Ag2S3(100) surface (space group Fdd2, no. 43), 12.0 Å film | r2SCAN+D4 | EA: 4.4 eV
PbSe(10-10) surface (space group P63/mmc, no. 194), 14.6 Å film | optB86b-vdW | EA: 4.5 eV [experiment: PbSe (Fm-3m): electron affinity = 4.2 eV]
CdTe(100) surface (space group Pmmn, no. 59), 11.5 Å film | HSEsol+SOC | EA: 3.9 eV [experiment: CdTe (zinc blende, F-43m): electron affinity = 4.3 eV]
TlBr(10-10) surface (space group P63/mmc, no. 194), 11.6 Å film | hybrid DFT (HSE06) | EA: 2.2 eV
SrCaNI(11-20) surface (space group R-3m, no. 166), 3.9 Å film | PBEsol+D3(BJ) | EA: 1.0 eV
PbCuF4 (space group C2/m), (010) surface, 11.5 Å film | BEEF-vdW (remark: doubtful: the cells may differ in a second way, such as a distortion that only some of them made, so their differences needn't come from the stated change) | EA: 6.8 eV
MnPt3O8, 2D slab | HISS | EA: 5.5 eV
Ca5MnP4(010) surface (space group Cm, no. 8), 4.0 Å film | DFT (r2SCAN) (remark: not the ground state) | EA: 2.2 eV
MgCd5Te6(010) surface (space group Cm, no. 8), 20.6 Å film | vdW-DF2 | EA: 4.6 eV
InAl3As3Sb (space group R3m), (11-20) surface, 4.2 Å film | SCAN+rVV10 | EA: 3.7 eV
Ag2CuPS4(100) surface (space group I-4, no. 82), 13.8 Å film | HSE03 | EA: 3.9 eV
BaFeO6I (space group P312), (11-20) surface, 5.2 Å film | DFT (PBEsol) (remark: not the ground state; doubtful) | EA: 4.7 eV
Hf4S7Se, neutral S vacancy (site 2 of 7) in a sheet, 36-atom cell | HSE12 | EA: 4.6 eV
Sr2SiO4(010) surface (space group Fddd, no. 70), 7.6 Å film | HISS | EA: 2.2 eV
B5P2AsSb2(11-20) surface (space group R3m, no. 160), 3.4 Å film | DFT (PBEsol) | EA: 4.2 eV
Bi2Se2Te(100) surface (space group Immm, no. 71), 8.5 Å film | DFT (r2SCAN) | EA: 4.1 eV
ordered MoS1.5Te0.5 (space group P2/m, no. 10), 2D slab, 1 layer | rVV10 (remark: doubtful) | EA: 4.8 eV
La2RuAlO6 (space group R-3), (11-20) surface, 8.3 Å film | DFT (r2SCAN) | EA: 3.9 eV
cubic BAs(110) surface, 16.9 Å film | LAK | EA: 4.6 eV
ordered GaTe0.5S0.5, 2D slab | N12 | EA: 3.9 eV
Zr3S2Se4 (space group C2/m, no. 12), 2D slab, 3 layers | HSE06+D3(BJ) | EA: 5.1 eV
YScN2(001) surface (space group I41/amd, no. 141), 11.6 Å film | DFT (r2SCAN) | EA: 2.9 eV
Al3BN2P2(11-20) surface (space group P3m1, no. 156), 6.6 Å film | vdW-DF-cx | EA: 3.5 eV
Sb2SSeI2 (space group Pm), sheet, 2 layers | HSE06+D3(BJ) (remark: doubtful) | EA: 4.4 eV
NaTaN2(110) surface (space group I-42d, no. 122), 11.3 Å film | TASK | EA: 1.1 eV
PdF3(10-10) surface (space group P321, no. 150), 6.3 Å film | DFT (PBEsol) | EA: 7.9 eV
In5NAs3Sb(11-20) surface (space group R3m, no. 160), 6.3 Å film | DFT (r2SCAN) | EA: 4.4 eV
Rb2NbO3F, (100) thin film, about 10 Å thick, with Na for the outermost Rb | DFT (PBEsol) | EA: 3.8 eV
Ra2PdO3(001) surface (space group Immm, no. 71), 20.2 Å film | DFT (r2SCAN) | EA: 1.9 eV
HgZnSeTe(100) surface (space group Pmn21, no. 31), 8.5 Å film | TM | EA: 4.0 eV
HgSbTeI(010) surface (space group Cm, no. 8), 4.2 Å film | revTPSS | EA: 3.4 eV
NiTeO4 (space group Imma), (110) surface, 8.5 Å film | hybrid DFT (HSE06) (remark: not the ground state) | EA: 5.1 eV